compound	case	method	remark	average bond length dav of Nd [Å]	shortest Nd–ligand distance [Å]	effective CN of Nd atoms	maximum displacement d_max of Nd from its ideal site [Å]	average bond length dav of Sr [Å]	shortest Sr–ligand distance [Å]
perovskite SrHfO3 with 2 Nd for Sr and 1 Sr vacancy in 8 formula units	lowest arrangement found, stress-free, space group Pm	r2SCAN+rVV10	not checked against measurements	2.528	2.393	8	0.29	2.657	2.459